Calculated properties

With r2SCAN+rVV10, we obtain for Cr-doped tetragonal (P42/nmc) HfO2 with Cr on 12.5% of cation sites and compensating vacancies on 3.12% of O sites (fully relaxed, single Hf28Cr4O62 SQS) (remark: the tetragonal cell is distorted, and is tetragonal only on average) a mean Bader net atomic charge on chromium of 1.86 e, a mean Bader net atomic charge on hafnium of 2.72 e and a mean Bader net atomic charge on oxygen of -1.35 e.

Calculations on polar orthorhombic (Pca21) Hf0.5Zr0.5O2 with Cr on 6.25% of the cation sites and compensating vacancies on 1.56% of the O sites (stress-free, one quasi-random Hf15Zr15Cr2O63 cell) with r2SCAN+rVV10 yield a mean Bader net atomic charge on chromium of 1.87 e, a mean Bader net atomic charge on hafnium of 2.72 e, a mean Bader net atomic charge on zirconium of 2.69 e and a mean Bader net atomic charge on oxygen of -1.35 e.